According to r2SCAN meta-GGA, CaSn (Cmcm) has a ρλ product along the least favorable axis of 45.8 ×10⁻¹⁶ Ω m².

According to r2SCAN meta-GGA, monoclinic TiHf2Mg3N6 (C2/m) has an n-type DOS effective mass of 0.76 mₑ, an electron effective density of states (Nc) at room temperature of 1.6e+19 cm^-3, an energy separation to the next conduction band of 0.94 eV, a hole eff. mass of 0.65 mₑ, a density of states effective mass of holes of 1.1 mₑ and an effective density of states in the valence band at room temperature of 2.7e+19 cm^-3.